Computed values

At the r2SCAN meta-GGA level, intermetallic Al<sub>3</sub>Zr [P4/mmm] shows a calculated density of 4.024 g/cm^3, a nearest-neighbor distance averaged over all atoms of 2.889 Å, a lattice parameter along the a axis of 2.889 Å, a cell parameter along the c axis of 8.510 Å and a mean Al-site bond distance (CN = 12) of 2.918 Å. As measured, Al3Zr (I4/mmm) has a density of 4.098 g/cm³ (X-ray density).
According to r2SCAN meta-GGA, Mg<sub>2</sub>Ge<sub>2</sub>PBi<sub>2</sub>As [C2] has a ΔE<sub>f</sub> of -0.12 eV/atom.
According to r2SCAN meta-GGA, B11 AgTi [P4/nmm] has a ρλ figure of merit for c-axis transport of 19.83 10⁻¹⁶ Ω m².
At the HSE06 hybrid DFT level, intermetallic BaPdHgIn [R3m] shows a ΔE<sub>f</sub> of -0.56 eV/atom.